Computed values

gaseous Sn(OtBu), name: (tert-butoxo)tin
functional: binary-encounter-Bethe (BEB) theory on G0W0 levels//ωB97X-D3(BJ)
remark: this method missed its lab check
peak total electron-impact ionisation cross-section: 18.2 Å²

gaseous HfBr, name: hafnium monobromide
functional: binary-encounter-Bethe (BEB) theory on G0W0 levels//ωB97X-D3(BJ)
remark: not checked against measurements
peak total electron-impact ionisation cross-section: 11.1 Å²
E(σ_max) for electron-impact ionization: 51 eV